DFT results

Task: estimate the HSE06 result for N_O-F complex near the a-Al₂O₃/a-InGaZnO₄ interface (in the amorphous InGaZnO₄, 0.2 Å away from interface 1) (remark: one site in one model; its depth differs with its charge).
Answer: total spin magnetic moment (q = +6) 0.00 μ_B

Q: What does HSE06 give for an N dangling bond (backed by two Si) near the interface of Si3N4 on GaN(1-100) (in the amorphous Si₃N₄, 3.4 Å away from interface 2) (remark: one site in one model)?
A: The total spin magnetic moment (q = -1) is 0.00 μ_B, the shortest bond distance from the N atom, to a neighbouring Si, charge state -1 is 1.671 Å and the partial charge of the nitrogen atom from intrinsic atomic orbitals, charge state -1 is -1.19 e.

Q: What does HSE06 give for C_Si–H complex near the SiO₂/4H-SiC(112̄0) interface (6.8 Å into the 4H-SiC from interface 1) (remark: one site in one model)?
A: The total spin magnetic moment (q = -1) is 0.00 μ_B.

Q: What does HSE06 give for Ga_Hf point defect close to the interface of amorphous HfO₂ on amorphous In₃GaZn₂O₈ (d = 1.2 Å from interface 2 into a-HfO₂, local coordination 6 × O) (remark: one site in one model)?
A: The total spin magnetic moment (q = +1) is 0.00 μ_B, the shortest bond distance from the Ga atom, to a neighbouring O, charge state +1 is 1.847 Å and the partial charge of the gallium atom from intrinsic atomic orbitals, charge state +1 is 1.04 e.

Task: estimate the HSE06 result for an In DB (neighbors: 2 As, 1 O) near the HfO₂/InAs(001) interface (In-terminated InAs) (depth 0.2 Å in InAs from interface 1, upper cation-terminated InAs(001)/HfO₂ interface) (remark: one site in one model).
Answer: total spin magnetic moment (q = -1) 0.00 μ_B, shortest bond distance from the In atom, to a neighbouring As, charge state -1 2.863 Å and partial charge of the indium atom from intrinsic atomic orbitals, charge state -1 0.22 e

Task: estimate the HSE06 result for N on O's site near the interface of amorphous HfO2 on amorphous InGaZn4O7 (0.2 Å into the amorphous InGaZn4O7 from interface 2, at a site bonded to 2 Hf + 1 Zn) (remark: one site in one model).
Answer: total spin magnetic moment (q = +1) 0.00 μ_B, shortest bond distance from the N atom, to a neighbouring O, charge state +1 1.488 Å and partial charge of the nitrogen atom from intrinsic atomic orbitals, charge state +1 -0.76 e

Task: estimate the HSE06 result for O_i near the a-HfO₂/a-InGa₃Zn₂O₈ interface (in a-HfO₂ 2.5 Å from interface 1, nearest neighbours 2 Hf + 1 O when q = +2, 3 Hf + 1 Zn when q = -2) (remark: one site in one model; the defect moves or rebonds away from this site).
Answer: total spin magnetic moment (q = 0) 0.00 μ_B, shortest bond distance from the O atom, to a neighbouring Zn, charge state 0 1.958 Å and partial charge of the oxygen atom from intrinsic atomic orbitals, charge state 0 -0.92 e

Q: What does HSE06 give for N_O-H complex near the a-HfO₂/a-In₂O₃ interface (in the amorphous In₂O₃, 0.6 Å away from interface 1) (remark: one site in one model; the passivant doesn't stay bonded at the defect; its depth differs with its charge)?
A: The total spin magnetic moment (q = +1) is 1 μ_B and the largest atomic Hirshfeld spin population, on N, charge state +1 is 0.81 μ_B.

Task: estimate the rev-vdW-DF2 on r2SCAN+rVV10 geometries result for free-standing graphene with a 16-atom hole (four rings, fused as in pyrene) whose 10 rim atoms each carry one F (periodic model of the sheet, 122 atoms per cell) (remark: the spin state depends on the k-mesh).
Answer: total spin moment Ms 0.00 μ_B

Task: estimate the HSE06 result for H interstitial near the interface of SiO₂ and Si₀.₇₅Ge₀.₂₅(001) strained to Si (z = 1.0 Å into a-SiO₂ (z = 0 at interface 2), nearest bonded atoms 1 O at q = +1 and 1 Si at q = -1) (remark: one site in one model; its rebonding leaves an atom further out short of a bond).
Answer: total spin magnetic moment (q = 0) 1 μ_B, shortest bond distance from the H atom, to a neighbouring Si, charge state 0 1.474 Å, partial charge of the hydrogen atom from intrinsic atomic orbitals, charge state 0 -0.17 e and largest atomic Hirshfeld spin population, on Si, charge state 0 0.50 μ_B

Q: What does HSE06+D3(BJ) give for an O vacancy near the interface between amorphous HfO₂ and monolayer WS₂, HfO₂ on top (d = 4.3 Å from interface 2 into a-HfO₂, local coordination 4 × Hf) (remark: one site in one model)?
A: The total spin magnetic moment (q = 0) is 0.00 μ_B and the shortest Hf–Hf internuclear distance across the vacancy with defect charge q = 0 is 3.02 Å.

Q: What does HSE06 give for a near-interface H_i at the GaN(11̄00)/SiO₂ interface (z = 4.6 Å into a-SiO₂ (z = 0 at interface 1), nearest bonded atoms 1 O at q = +1 and 1 Si at q = -1) (remark: one site in one model; its depth differs with its charge)?
A: The total spin magnetic moment (q = -1) is 0.00 μ_B, the shortest bond distance from the H atom, to a neighbouring Si, charge state -1 is 1.483 Å and the partial charge of the hydrogen atom from intrinsic atomic orbitals, charge state -1 is -0.23 e.

Task: estimate the HSE06 result for near-interface O vacancy in HfO₂/GaN(0001) (4.7 Å deep in a-HfO₂ on N-face GaN (0001̄), interface 2, 3 Hf neighbours) (remark: one site in one model).
Answer: total spin magnetic moment (q = +2) 0.00 μ_B and shortest Hf–Hf internuclear distance across the vacancy with defect charge q = +2 3.85 Å

Q: What does HSE06 give for W on Si's site near the interface of pseudomorphic Si0.75Ge0.25 on Si(001) (depth 2.1 Å in Si₀.₇₅Ge₀.₂₅ from interface 1, 4 Si nearest neighbours) (remark: one site in one model)?
A: The total spin magnetic moment (q = 0) is 2 μ_B, the shortest bond distance from the W atom, to a neighbouring Si, charge state 0 is 2.440 Å, the partial charge of the tungsten atom from intrinsic atomic orbitals, charge state 0 is 0.42 e and the largest atomic Hirshfeld spin population, on W, charge state 0 is 1.57 μ_B.

Q: What does HSE06 give for interstitial H near the interface of SiO₂ on the polar faces of Al₀.₂₅Ga₀.₇₅N (2.6 Å from interface 2 toward the Al₀.₂₅Ga₀.₇₅N bulk, N-polar Al₀.₂₅Ga₀.₇₅N(0001̄) in contact with SiO₂, +1 charge state bonded to 1 N, -1 charge state bonded to 3 Al) (remark: one site in one model; the H stays a proton, with its electrons on the stack's own atoms)?
A: The total spin magnetic moment (q = 0) is 1 μ_B, the shortest bond distance from the H atom, to a neighbouring N, charge state 0 is 1.051 Å, the partial charge of the hydrogen atom from intrinsic atomic orbitals, charge state 0 is 0.21 e and the largest atomic Hirshfeld spin population, on Ga, charge state 0 is 0.28 μ_B.

Q: What does r2SCAN give for an interstitial Rh atom in a-SiOₓ (x = 1.5) (charge state -1, averaged over the lowest-energy site in each cell) (remark: the glass is a bond-switching model)?
A: The total magnetization is 0.0 μ_B.

Task: estimate the HSE06 result for V_O near the interfaces of a Hf₀.₅Zr₀.₅O₂/SiO₂ bilayer on Si(001) (1.6 Å into the amorphous SiO2 from interface 2, the first interface of SiO2 with Hf0.5Zr0.5O2, at a site bonded to 2 Si) (remark: one site in one model).
Answer: total spin magnetic moment (q = 0) 0.00 μ_B and shortest Si–Si internuclear distance across the vacancy with defect charge q = 0 2.38 Å

Q: What does HSE06 give for substitutional Si on the Sn site in freestanding SnO monolayer (remark: the same atoms are lower as another defect; such sites, shapes and spins missed their lab check)?
A: The net spin magnetic moment (q = +2) is 0.0 μ_B, the Si–O bond length to the nearest neighbor (q = +2) is 1.63 Å, the Bader charge on Si (q = +2) is 3.28 e, the net spin magnetic moment (q = +1) is 1 μ_B, the Si–O bond length to the nearest neighbor (q = +1) is 1.59 Å and the Bader charge on Si (q = +1) is 3.28 e.

Task: estimate the HSE06 result for a Si dangling bond (backed by three N) with added O near the interface of Si3N4 on the polar faces of Al0.25Ga0.75N (1.0 Å into the amorphous Si3N4 from interface 2, the N face, (000-1), of Al0.25Ga0.75N against Si3N4) (remark: one site in one model; the passivant also bonds to other atoms; its rebonding leaves an atom further out short of a bond).
Answer: total spin magnetic moment (q = +1) 0.00 μ_B, shortest bond distance from the O atom, to a neighbouring Si, charge state +1 1.687 Å and partial charge of the oxygen atom from intrinsic atomic orbitals, charge state +1 -0.89 e

Q: What does HSE06 give for a near-interfacial O vacancy in the am-Al₂O₃/ZnO(112̄0) heterostructure (d = 2.1 Å from interface 1 into a-Al₂O₃, local coordination 3 × Al) (remark: one site in one model)?
A: The total spin magnetic moment (q = 0) is 0.00 μ_B and the shortest Al–Al internuclear distance across the vacancy with defect charge q = 0 is 2.47 Å.

Q: What does HSE06 give for an O vacancy near the interface of orthorhombic HfO₂(100) on amorphous Al₂O₃ (o-HfO₂, d = 2.1 Å from interface 2, 3 Hf neighbours) (remark: one site in one model)?
A: The total spin magnetic moment (q = +2) is 0.00 μ_B and the shortest Hf–Hf internuclear distance across the vacancy with defect charge q = +2 is 3.79 Å.

Task: estimate the HSE06 result for O vacancy with added H near the amorphous Al₂O₃/amorphous SiO₂ interface (in the amorphous Al₂O₃, 2.1 Å away from interface 1) (remark: one site in one model; the passivant doesn't stay bonded at the defect; its depth differs with its charge).
Answer: total spin magnetic moment (q = +2) 1 μ_B, shortest bond distance from the H atom, to a neighbouring O, charge state +2 0.975 Å, partial charge of the hydrogen atom from intrinsic atomic orbitals, charge state +2 0.40 e and largest atomic Hirshfeld spin population, on Al, charge state +2 0.27 μ_B

Task: estimate the HSE06 result for an N dangling bond backed by three Ga, with the N replaced by Se, near the Al₂O₃/Al₀.₂₅Ga₀.₇₅N(0001) interface (N-face Al₀.₂₅Ga₀.₇₅N(0001̄)/Al₂O₃, interface no. 2, 1.2 Å on the Al₀.₂₅Ga₀.₇₅N side) (remark: one site in one model).
Answer: total spin magnetic moment (q = 0) 0.00 μ_B, shortest bond distance from the Se atom, to a neighbouring Ga, charge state 0 2.370 Å and partial charge of the selenium atom from intrinsic atomic orbitals, charge state 0 -0.06 e

Task: estimate the HSE06 result for Si on As's site with added H near the interface of Al2O3 on As-terminated In0.5Ga0.5As(001) (3.8 Å beneath the top (001) surface of In₀.₅Ga₀.₅As, As-terminated, in contact with Al₂O₃, interface 1) (remark: one site in one model).
Answer: total spin magnetic moment (q = 0) 0.00 μ_B